Simulation summary

Ge(100)-(2×1), with one H on each dimer atom, Xe atom (no bond to the surface) of reacted XeF2 (split into Xe (with no bond to the surface) and 2 × F (on Ge)), coverage 0.78 per nm²
functional: r2SCAN ΔSCF on r2SCAN+rVV10 geometries
remark: not checked against measurements; other products may be lower
xenon 3d5/2 core-electron binding energy shift (ΔCEBE) from Xe bonded to 2 F in gaseous XeF2: -4.57 eV
initial-state part of BE(Xe 3d5/2) − BE(3d5/2 of Xe bonded to 2 F in XeF2 gas): -3.24 eV
screening contribution to the Xe 3d5/2 binding energy shift with respect to Xe bound to 2 F atoms in gaseous XeF2: -1.33 eV